compound, symmetry, theory, net spin moment [μ_B/atom]
Sc2Si, "Pnma, #62", r2SCAN+rVV10, 0.60